Simulation summary

- B20 rhodium silicide [P213]: r2SCAN + spin-orbit coupling (remark: The undoped crystal's own electrons and holes change the coefficient by 10 μV/K or more up to 10²¹ per cm³ at 300 K, up to 10²¹ at 600 K and up to 10²¹ at 900 K, and the second set's often at heavier doping and lower temperature too. Those values hang on the overlap, and on giving electrons and holes the same relaxation time. HSE06 gives these bands no gap) intrinsic thermopower at room temperature 15 μV/K, intrinsic thermopower at 600 K 23 μV/K, intrinsic thermopower at 900 K 22 μV/K
- Al1 Sc1 Se3 [Ama2]: r2SCAN + spin-orbit coupling intrinsic thermopower at 900 K 168 μV/K
- Cu2 Ge1 O3 [Cc]: r2SCAN + spin-orbit coupling (remark: The undoped crystal's own electrons and holes change the coefficient by 10 μV/K or more up to 10¹⁸ per cm³ at 300 K, up to 10²⁰ at 600 K and up to 10²¹ at 900 K, and the second set's often at heavier doping and lower temperature too. Those values, of which some even have their sign reversed, hang on the gap, and on giving electrons and holes the same relaxation time. r2SCAN usually makes a gap too narrow. HSE06 gives these bands a gap of 1.53 eV) Seebeck coefficient along the maximum-conductivity direction at zero doping and T = 300 K -349 μV/K, Seebeck coefficient along the maximum-conductivity direction at zero doping and T = 600 K -223 μV/K, Seebeck coefficient along the maximum-conductivity direction at zero doping and T = 900 K -188 μV/K, 300 K undoped thermopower along the axis of second-highest σ -588 μV/K, 600 K undoped thermopower along the axis of second-highest σ -328 μV/K, 900 K undoped thermopower along the axis of second-highest σ -245 μV/K
- Hf2 Mg3 N6 Ti1 [C2/m]: r2SCAN + spin-orbit coupling (remark: The undoped crystal's own electrons and holes change the coefficient by 10 μV/K or more up to 10¹⁸ per cm³ at 900 K, and the second set's often at heavier doping and lower temperature too. Those values hang on the gap, and on giving electrons and holes the same relaxation time. r2SCAN usually makes a gap too narrow. HSE06 gives these bands a gap of 1.73 eV) Seebeck coefficient along the maximum-conductivity direction at zero doping and T = 600 K -353 μV/K, Seebeck coefficient along the maximum-conductivity direction at zero doping and T = 900 K -254 μV/K, 600 K undoped thermopower along the axis of second-highest σ -194 μV/K, 900 K undoped thermopower along the axis of second-highest σ -151 μV/K, S (undoped, third-best conducting axis, 600 K) -117 μV/K, S (undoped, third-best conducting axis, 900 K) -68 μV/K
- pyrite-type palladium diarsenide: HSE06 + spin-orbit coupling intrinsic thermopower at room temperature 14 μV/K, intrinsic thermopower at 600 K 25 μV/K, intrinsic thermopower at 900 K 30 μV/K
- Ag1 Se2 Y1 [P-421m]: r2SCAN + spin-orbit coupling Seebeck coefficient Sa of the undoped material at 900 K -1 μV/K, intrinsic Scc(900 K) -288 μV/K
- Hf1 Se6 Zr2 [P-3m1]: r2SCAN + spin-orbit coupling (remark: The undoped crystal's own electrons and holes change the coefficient by 10 μV/K or more up to 10¹⁸ per cm³ at 600 K and up to 10¹⁹ at 900 K, and the second set's often at heavier doping and lower temperature too. Those values hang on the gap, and on giving electrons and holes the same relaxation time. r2SCAN usually makes a gap too narrow. HSE06 gives these bands a gap of 0.82 eV) Seebeck coefficient Sa of the undoped material at room temperature -213 μV/K, Seebeck coefficient Sa of the undoped material at 600 K -128 μV/K, Seebeck coefficient Sa of the undoped material at 900 K -102 μV/K
- C3 Ca3 N3 Rh1 [P63/m]: HSE06 + spin-orbit coupling intrinsic thermopower at 900 K -495 μV/K
- ordered Hg0.5Zn0.5Se [Cm]: HSE06 + spin-orbit coupling Seebeck coefficient along the maximum-conductivity direction at zero doping and T = 600 K -409 μV/K, Seebeck coefficient along the maximum-conductivity direction at zero doping and T = 900 K -289 μV/K, 600 K undoped thermopower along the axis of second-highest σ -613 μV/K, 900 K undoped thermopower along the axis of second-highest σ -403 μV/K, S (undoped, third-best conducting axis, 600 K) -602 μV/K, S (undoped, third-best conducting axis, 900 K) -394 μV/K
- ordered SnTe0.75Se0.25 [Cmmm]: r2SCAN + spin-orbit coupling (remark: The undoped crystal's own electrons and holes change the coefficient by 10 μV/K or more up to 10¹⁹ per cm³ at 300 K, up to 10¹⁹ at 600 K and up to 10²⁰ at 900 K, and the second set's often at heavier doping and lower temperature too. Those values, of which some even have their sign reversed, hang on the overlap, and on giving electrons and holes the same relaxation time. r2SCAN can close a real gap. HSE06 gives these bands no gap) intrinsic thermopower at room temperature -34 μV/K, intrinsic thermopower at 600 K 16 μV/K, intrinsic thermopower at 900 K 55 μV/K
- Cd1 Hg2 Se3 [Cc]: r2SCAN + spin-orbit coupling (remark: The undoped crystal's own electrons and holes change the coefficient by 10 μV/K or more up to 10¹⁹ per cm³ at 300 K, up to 10²⁰ at 600 K and up to 10²⁰ at 900 K, and the second set's often at heavier doping and lower temperature too. Those values, of which some even have their sign reversed, hang on the gap, and on giving electrons and holes the same relaxation time. r2SCAN can close a real gap) Seebeck coefficient along the maximum-conductivity direction at zero doping and T = 300 K -68 μV/K, Seebeck coefficient along the maximum-conductivity direction at zero doping and T = 600 K -63 μV/K, Seebeck coefficient along the maximum-conductivity direction at zero doping and T = 900 K -57 μV/K, 300 K undoped thermopower along the axis of second-highest σ -70 μV/K, 600 K undoped thermopower along the axis of second-highest σ -64 μV/K, 900 K undoped thermopower along the axis of second-highest σ -57 μV/K
- germanium diarsenide (GeAs2) [Pbam]: HSE06 + spin-orbit coupling Seebeck coefficient Sa of the undoped material at 600 K 63 μV/K, Seebeck coefficient Sa of the undoped material at 900 K 70 μV/K, intrinsic b-axis thermopower at 600 K -501 μV/K, intrinsic b-axis thermopower at 900 K -321 μV/K, intrinsic Scc(600 K) -809 μV/K, intrinsic Scc(900 K) -529 μV/K
- As1 Rh1 S1 [Pca21]: r2SCAN + spin-orbit coupling (remark: The undoped crystal's own electrons and holes change the coefficient by 10 μV/K or more up to 10¹⁸ per cm³ at 900 K, and the second set's often at heavier doping and lower temperature too. Those values hang on the gap, and on giving electrons and holes the same relaxation time. r2SCAN usually makes a gap too narrow. HSE06 gives these bands a gap of 1.83 eV) Seebeck coefficient Sa of the undoped material at 900 K 175 μV/K, intrinsic b-axis thermopower at 900 K 237 μV/K, intrinsic Scc(900 K) 51 μV/K
- ordered Cd0.5Zn0.5Se [P3m1]: r2SCAN + spin-orbit coupling Seebeck coefficient Sa of the undoped material at 600 K -706 μV/K, Seebeck coefficient Sa of the undoped material at 900 K -479 μV/K, intrinsic Scc(600 K) -899 μV/K, intrinsic Scc(900 K) -604 μV/K
- K1 Mg1 Sb1 [P4/nmm]: HSE06 + spin-orbit coupling Seebeck coefficient Sa of the undoped material at 900 K -387 μV/K, intrinsic Scc(900 K) -1039 μV/K
- Ag2 Mg1 Se4 Sn1 [I-42m]: r2SCAN + spin-orbit coupling (remark: The undoped crystal's own electrons and holes change the coefficient by 10 μV/K or more up to 10¹⁸ per cm³ at 600 K and up to 10¹⁹ at 900 K, and the second set's often at heavier doping and lower temperature too. Those values, of which some even have their sign reversed, hang on the gap, and on giving electrons and holes the same relaxation time. r2SCAN usually makes a gap too narrow. HSE06 gives these bands a gap of 0.97 eV) intrinsic thermopower at room temperature -553 μV/K, intrinsic thermopower at 600 K -268 μV/K, intrinsic thermopower at 900 K -173 μV/K